Q: What does r2SCAN+rVV10 give for a C atom (bonded to N and 2 C; C-N 1.37 Å, C-C 1.40 to 1.41 Å) of intact adsorbed benzotriazole on clean Cu(111) (coverage 1.14 per nm²)?
A: The height relative to the topmost heavy atom of the surface before adsorption is 2.9 Å.

Q: What does r2SCAN give for an O atom (bonded to 1 In, 1 Ga and 2 Zn; 2.88 Å from the defect) at an O vacancy holding two H (charge 0; as two H on metals; the missing O was bonded to 3 Ga; nearest metals Ga at 1.6 Å, Ga at 2.1 Å, Ga at 2.8 Å, Ga at 2.9 Å and Zn at 3.3 Å) in InGaZnO4 quenched into the amorphous state at 3 K ps⁻¹ (remark: not checked against measurements; a learned potential made the glass; includes a lasting rearrangement of the glass; with the core hole its sign may differ)?
A: The O 1s binding energy shift in the initial-state approximation, relative to the O mean in the pristine film is 0.06 eV and the O 1s binding energy shift in the initial-state approximation, relative to the same atom without the defect is -0.11 eV.

Q: What does RPBE ΔSCF on r2SCAN+rVV10 geometries give for a surface Ir atom (bonded to 9 Ir, and to Si of the adsorbate; 0.1 Å above the adsorbate-free surface's top heavy atom) beside reacted SiHCl3 (split into Cl2Si (on Ir), H (on Ir) and Cl (on Ir)) on clean Ir(111) (coverage 0.98 per nm²) (remark: its lab check passed, but had no case like this; other products may be lower)?
A: The Ir 4f7/2 binding energy (referenced to the Fermi level, calibrated to one measured line) is 60.49 eV and the ΔE_B(Ir 4f7/2) relative to the substrate line is -0.32 eV.

Task: estimate the PBEsol ΔSCF on r2SCAN+rVV10 geometries result for a Xe atom (bonded to Zr of the surface) of reacted XeF2 (split into Xe (on Zr) and 2 × F (on Zr)) on clean monoclinic ZrO2(-111) surface (coverage 0.75 per nm²) (remark: its lab check passed, but had no case like this; other products may be lower).
Answer: Xe 3d5/2 core ionization energy (relative to the vacuum level of the surface with no adsorbate, calibrated using one experimental peak) 675.67 eV

Q: What does r2SCAN+rVV10 give for a wurtzite AlN(0001) slab between two NbN(110) contacts held at equal potential (8 cation planes thick, rock-salt NbN strained to fit the film, abrupt single-domain model, planes counted from the interface that the polarization points away from) (remark: not checked against measurements)?
A: The out-of-plane polar offset Δz(cation–anion) at cation plane 7 is 0.58 Å and the out-of-plane polar offset Δz(cation–anion) at cation plane 8 is 0.60 Å.

Task: estimate the r2SCAN result for a Mg-for-Ti substitution (MgTi) in macedonite (lead titanate).
Answer: unpaired electron count at charge -1 1 and unpaired electron count at charge -2 0.0

Q: What does rev-vdW-DF2//r2SCAN+rVV10 give for Pt(MeCp)Me3 adsorbed on hydroxylated bixbyite Y2O3(111), with 3.1 bridging OH per nm² (coverage 0.52 per nm², intact) (remark: not checked against measurements)?
A: The binding energy to the surface (negative if bound) is -0.79 eV.

Task: estimate the r2SCAN result for the vacancy–Cl complex (VO–ClO) in alpha-alumina (No. 167) (in its lowest form at each charge) (remark: not checked against measurements).
Answer: (+1/0) charge transition level above the VBM 5.81 eV, pressure coefficient of ε(+1/0) − E_V 21 meV/GPa and pressure coefficient of E_C − ε(+1/0) 28 meV/GPa

Task: estimate the HSE06-D3(BJ)//r2SCAN+rVV10 result for the etch step (*Ge)2SiF2 + HF(g) → (*Ge)SiF3 + *GeH (HF breaking the Si-Ge back bond; once the site has reacted with 1 HF) on Si0.5Ge0.5(100)-(2×1), with one H on each dimer atom (at a site where one Si atom starts bonded to F at 1.60, F at 1.60, Ge at 2.37, Ge at 2.37 Å, 1.22 nm² cell) (remark: r2SCAN+rVV10 missed its lab check on barriers; a lower path may exist; one random arrangement of the alloy).
Answer: ΔE‡ relative to the adsorbed state 1.57 eV, transition-state energy relative to the separated reactants 1.33 eV and transition-state energy relative to the final state, E_TS − E_FS 2.27 eV

Task: estimate the LC-ωPBE-D3(BJ)/SMD//B3LYP-D4 result for the aqueous cleavage of the Sb-O bond of Sb(OH)2-OSb(OH)2 (a cluster model of the native oxide of a III-V compound of Sb) by HF (3 further explicit waters, etchant at 1 mol/L, associative path) (remark: this method missed its lab check; no saddle was found, so a constrained structure stands in for it).
Answer: Gibbs energy ΔG of the Sb–O bond-breaking transition state TS3 at 25 °C referenced to infinitely separated reactants 8.2 kJ/mol

Task: estimate the RPBE//rev-vdW-DF2 result for the H-transfer step from adsorbed CH3C(CH)OH to the Pt(111) surface, CH3C(CH)OH* → CH2C(CH)OH* + H*.
Answer: E_a from the adsorbed reactant 1.06 eV

Q: What does rev-vdW-DF2 give for the reaction SiN(CH3)2* → N(CH3)2* + Si* on Co/Si-terminated CoSi(100) (remark: this method missed its lab check; no saddle was found on the path)?
A: The peak energy of the proposed reaction pathway with respect to the adsorbed reactant is 0.32 eV.

Task: estimate the r2SCAN result for F on C's site next to P on C's site in 4H-SiC (P63mc) (4H polytype, charge +2, on the C site with 4 Si at 1.89 Å) (remark: such values missed their lab check).
Answer: initial-state C 1s core-level binding-energy shift relative to the perfect crystal, averaged over 2 atoms 2.5 Å from the defect center 0.85 eV, initial-state C 1s BE shift vs. pristine bulk (one atom, 3.1 Å from defect center) 0.73 eV, initial-state C 1s core-level binding-energy shift relative to the perfect crystal, averaged over 2 atoms 3.4 Å from the defect center 1.19 eV, initial-state C 1s BE shift vs. pristine bulk (one atom, 3.8 Å from defect center) 0.73 eV, initial-state C 1s BE shift vs. pristine bulk (one atom, 3.9 Å from defect center) 0.69 eV and initial-state C 1s BE shift vs. pristine bulk (one atom, 4.4 Å from defect center) 1.03 eV

Q: What does ωB97M-V//ωB97X-D3(BJ) give for the gas-phase dissociative ionization e⁻ + B(OMe) → B + OCH3⁺ (rearranged) + 2 e⁻ (remark: not checked against measurements)?
A: The 0 K thermochemical limit for the reaction is 13.48 eV.

Task: estimate the ωB97M-V//ωB97X-D3(BJ) result for the PtCl2 + Cl⁻ channel of DEA to gaseous PtCl3 (remark: not checked against measurements).
Answer: 0 K thermochemical limit for the reaction -1.75 eV

Q: What does ωB97M-V//ωB97X-D3(BJ) give for the gas-phase reaction Mo(N2)⁺ → Mo + N2⁺ (remark: not checked against measurements; unsure, as CCSD(T) disagrees)?
A: The reaction energy for dissociation at 0 K is 9.66 eV.

Task: estimate the RPBE ΔSCF on r2SCAN+rVV10 geometries result for an N atom (bonded to 2 C and Zr, and to Ru of the surface; one of 2 alike) of intact adsorbed Zr(NMe2)4 on pristine RuAl(110) (coverage 1.00 per nm²) (remark: not checked against measurements).
Answer: N 1s photoemission binding-energy shift ΔE_b from the N site bonded to 2 C and Zr in the gas-phase TDMAZr precursor, corrected by adding the surface's pre-adsorption work function 0.28 eV

Task: estimate the r2SCAN result for a Ta-for-Hf substitution (TaHf) in ferroelectric orthorhombic hafnium oxide (net spin 1 μB at charge 0 and 2 μB at charge -1) (remark: such values missed their lab check).
Answer: photoluminescence linewidth at 0 K for recombination of a valence-band hole with the defect in charge state -1 0.51 eV

Q: What does transition-state theory on rev-vdW-DF2//r2SCAN+rVV10 give for the reaction O-H* + BCl3 → O-BCl2* + HCl on methylated a-SiO2 slab modeling SiOCH, bearing 2.8 Si-CH3 groups and 1.4 OH groups per nm² (1.45 nm² cell, gas at 10 Pa) (remark: this method missed its lab check on sticking probabilities; one patch of a glass that a learned potential made; the slab may have a lower form)?
A: The activation energy for reaction out of the adsorbed state from the Arrhenius equation at 250 °C is 0.39 eV, the log10[k(250 °C)/s⁻¹] for the adsorbed precursor state reacting is 9.3, the log10(k_−1/s⁻¹) for the reverse step at 250 °C is 2.8 and the log10 of the reactive sticking coefficient at 250 °C is -5.6.

Task: estimate the r2SCAN+rVV10 on rev-vdW-DF2 geometries result for an ordered monolayer of the carboxylic acid C11H5F17O2 (R-COOH → RCOO* + H*, R = 1H,1H,2H,2H-perfluorodecyl, H* on a surface anion) on bare Cu2O(111) (2.15 molecules per nm², 2 per cell) (remark: this kind of calculation missed its lab check; such changes were mostly too negative; a non-stoichiometric surface may be more stable; protons moved, so the layer isn't quite the equation's product; includes a rearrangement of the surface).
Answer: work function change upon coating (vacuum level shift, no band bending) 0.01 eV

Q: What does rev-vdW-DF2 give for the reaction Co(tmeda)Cl2* + SiI3* → Co(tmeda)Cl* + SiClI3* on Si-terminated CoSi2(111) (tmeda: tetramethylethylenediamine) (remark: this method puts whole depositions too far uphill)?
A: The ΔE_rxn (species adsorbed separately) is 0.05 eV.

Q: What does ωB97M-V//ωB97X-D3(BJ) give for the gas-phase dissociation ZnCl(OEt)⁺ → ZnCl⁺ + OEt (remark: not checked against measurements; a structure keeps a stray imaginary mode)?
A: The reaction energy for dissociation at 0 K is 2.84 eV.

Task: estimate the LAK + Boltzmann transport result for hcp Ru(11-20) roughened by 0.5 monolayer of its own atoms on random lattice sites (mean of 2 samples, 80 Å² surface cell) (remark: the same calculation in r2SCAN missed its lab check).
Answer: complement of the specularity parameter, 1 - p (0 for specular scattering) 0.811, current-direction-averaged slope of film resistivity versus inverse thickness per surface, thick-film limit 6.23 μΩ cm nm, surface-scattering contribution to the resistivity–thickness product per surface, thick-film limit, current along [0001] 3.30 μΩ cm nm and surface-scattering contribution to the resistivity–thickness product per surface, thick-film limit, current along [1-100] 9.15 μΩ cm nm

Q: What does r2SCAN give for an O atom (bonded to 2 Si at 1.62 to 1.71 Å with an angle of 96°; 2.6 Å from the defect's centre; 3.8 Å into the amorphous SiO2 from the electrode's outer plane) at interstitial O (2.0 Å into the amorphous SiO2 from the electrode's outer plane) in a stack of amorphous SiO2 between TiN(001) electrodes with 1.7 more O per nm² (remark: one small model of the interface)?
A: The ground-state atoms-in-molecules (AIM) charge on O is -1.65 e and the number of extra electrons on the core-ionised atom in bands within approximately 1 eV of the Fermi level is 0.00.